compound & space group & case & method & remark & result \\
\hline
famatinite-type Cu3AsSe4 & - & - & DFT (r2SCAN) & - & DOS within ~0.2 eV of E_F 0.254 states/eV per atom \\
Ge7C & P3m1, #156 & - & rSCAN & doubtful & DOS within ~0.2 eV of E_F 0.054 states/eV per atom \\
BaReO3 & P63mc, #186 & - & DFT (PBEsol) & - & DOS within ~0.2 eV of E_F 0.471 states/eV per atom \\
Nb2RuC & P63/mmc, #194 & - & r²SCAN+rVV10 & - & DOS within ~0.2 eV of E_F 0.609 states/eV per atom \\
BiRuO3 & R3c, #161 & - & WC & - & DOS within ~0.2 eV of E_F 0.694 states/eV per atom \\
MgIn2As2 & R-3m, #166 & - & DFT (PBE) & - & DOS within ~0.2 eV of E_F 0.111 states/eV per atom; Voigt–Reuss–Hill shear modulus 23.41 GPa; polycrystalline Young's modulus (Hill) 60.14 GPa; elastic stiffness c11 81.22 GPa; elastic stiffness c12 28.16 GPa; elastic stiffness c13 26.42 GPa \\
VS2 & P42/mnm & - & DFT (r2SCAN) & - & DOS within ~0.2 eV of E_F 0.739 states/eV per atom \\
ReWS2Se2 & - & sheet, lattice parameters set to NbWS2Se2 values & DFT (r2SCAN) & - & DOS within ~0.2 eV of E_F 0.301 states/eV per atom; spin polarisation of the electronic states near the Fermi level 19.29 %; largest local magnetic moment (spin contribution) 0.281 μB \\
VNiSi & F-43m, #216 & - & DFT (PBE) & - & DOS within ~0.2 eV of E_F 1.327 states/eV per atom; avg. Fermi velocity v_F 1.348 10⁵ m/s; spin polarisation of the electronic states near the Fermi level 83.11 %; Voigt–Reuss–Hill shear modulus 72.50 GPa; polycrystalline Young's modulus (Hill) 190.1 GPa; elastic stiffness c11 242.3 GPa \\
ScHf3 & P63/mmc & +1.6% uniaxial strain along [0001], other dimensions held & DFT (PBE) & - & DOS within ~0.2 eV of E_F 0.768 states/eV per atom; energy relative to the unstrained structure 3.168 meV per atom; σ (uniaxial, tension positive) 2.707 GPa \\
Sb & P63/mmc, #194 & - & optB88-vdW & - & DOS within ~0.2 eV of E_F 0.718 states/eV per atom; avg. Fermi velocity v_F 10.28 10⁵ m/s \\
Si2CGe & Cm, #8 & [010], [001] shear strain component = +1.2% & GFN1-xTB (tight binding) & - & DOS within ~0.2 eV of E_F 0.051 states/eV per atom; energy relative to the unstrained structure 0.509 meV per atom; shear stress 0.835 GPa \\
Pt3PdGe2Si2 & Pm, #6 & under 2 GPa pressure & revTPSS & - & DOS within ~0.2 eV of E_F 0.257 states/eV per atom \\
gamma'-MoC & - & - & LAK & - & DOS within ~0.2 eV of E_F 0.312 states/eV per atom \\
PtNi3GeSi3 & Pm, #6 & -3% [001] uniaxial strain & DFT (PBE) & - & DOS within ~0.2 eV of E_F 0.291 states/eV per atom; energy relative to the unstrained structure 5.183 meV per atom; σ (uniaxial, tension positive) -4.268 GPa \\
NbN & P-62m, #189 & - & DFT-LDA & - & DOS within ~0.2 eV of E_F 0.143 states/eV per atom; E − E(WC-type) 11.97 meV per atom \\
VMoN2 & P-3m1 & - & DFT (PBE) & - & DOS within ~0.2 eV of E_F 0.470 states/eV per atom; avg. Fermi velocity v_F 4.893 10⁵ m/s \\
CaHg2Sb2 & I4/mmm, #139 & under 4 GPa pressure & revPBE & - & DOS within ~0.2 eV of E_F 0.457 states/eV per atom \\
HfGeS4 & Cmmm, #65 & under 1 GPa pressure & DFT (PBEsol) & - & DOS within ~0.2 eV of E_F 0.170 states/eV per atom \\
bcc In & - & - & DFT (r2SCAN) & - & DOS within ~0.2 eV of E_F 0.459 states/eV per atom; avg. Fermi velocity v_F 15.49 10⁵ m/s; elastic stiffness c11 36.60 GPa; elastic stiffness c12 43.04 GPa; elastic stiffness c44 6.18 GPa \\
TiBiFe2O6 & R3, #146 & - & DFT (r2SCAN) & not the ground state & DOS within ~0.2 eV of E_F 0.471 states/eV per atom; spin polarisation of the electronic states near the Fermi level -100 %; largest local magnetic moment (spin contribution) 3.915 μB \\
ordered Sn0.5Ge0.5 & Pmma, #51 & ε = +1.6% along [100], all other strain components zero & DFT (PBE) & doubtful & DOS within ~0.2 eV of E_F 0.099 states/eV per atom \\
B20 NiSi & P213, #198 & biaxial ε_∥ = +1.6%, (001) plane & DFT (r2SCAN) & - & DOS within ~0.2 eV of E_F 0.279 states/eV per atom; energy relative to the unstrained structure 2.428 meV per atom; mean biaxial stress (tension positive) 2.067 GPa \\
AuIn3 & I4/mmm, #139 & - & DFT (PBEsol) & - & DOS within ~0.2 eV of E_F 0.454 states/eV per atom; avg. Fermi velocity v_F 12.59 10⁵ m/s \\